DFT results

Task: estimate the PBEsol result for Rb₂Li₂Cd₂SeS₃ in C2, No. 5.
Answer: bulk modulus 26 GPa

Q: What does N12 give for NaGeSb in R3m, No. 160?
A: The bulk modulus is 28 GPa.

Task: estimate the PBEsol result for Ca₃Pd₂Au in P4/mmm, No. 123.
Answer: bulk modulus 61 GPa

Q: What does PET-OMat-S (machine-learned potential) give for LuAlTa₂O₈ in Imm2, No. 44?
A: The bulk modulus is 197 GPa.

Q: What does EAM (force field) give for Ta₂NiAl₃ in R3̄m, No. 166 (remark: doubtful: it relaxed to a cell whose proportions differ from the given one's by over 8%)?
A: The bulk modulus is 123 GPa.

Task: estimate the PET-OMat-S (machine-learned potential) result for In2Al2P3Sb in Amm2.
Answer: bulk modulus 60 GPa

Task: estimate the PBEsol result for PtCo₃Si₄ in R3, No. 146.
Answer: bulk modulus 234 GPa

Task: estimate the SevenNet-l3i5 (machine-learned potential) result for Mg4ZnSe5 in R3m.
Answer: bulk modulus 45 GPa

Q: What does PBEsol give for LaNi₃ZnAl in P2/m, No. 10?
A: The bulk modulus is 122 GPa.

Q: What does MACE-MPA-0 (machine-learned potential) give for La5YAu4Ag2 in I4mm?
A: The bulk modulus is 59 GPa.

Task: estimate the r2SCAN result for ordered Mg₀.₅Cd₀.₅Cu in Fm3̄m, No. 225.
Answer: bulk modulus 92 GPa

Task: estimate the PBEsol result for Cd₂In₂O₅ in R3m, No. 160.
Answer: bulk modulus 131 GPa